Computed values

formula & symmetry & functional & remark & thermoelectric power of the undoped crystal parallel to the a axis at room temperature [μV/K] & thermoelectric power of the undoped crystal parallel to the a axis at 600 K [μV/K] & thermoelectric power of the undoped crystal parallel to the a axis at 900 K [μV/K] & Sc (undoped, 300 K) [μV/K] & Sc (undoped, 600 K) [μV/K] & Sc (undoped, 900 K) [μV/K] \\
\hline
LaCuZnP2 & P3m1 & r2SCAN + spin-orbit coupling & The undoped crystal's own electrons and holes change the coefficient by 10 μV/K or more up to 10¹⁸ per cm³ at 300 K, up to 10¹⁹ at 600 K and up to 10²⁰ at 900 K, and the second set's often at heavier doping and lower temperature too. Those values, of which some even have their sign reversed, hang on the gap, and on giving electrons and holes the same relaxation time. r2SCAN usually makes a gap too narrow. HSE06 gives these bands a gap of 0.48 eV & 59 & 19 & 3 & -294 & -170 & -111 \\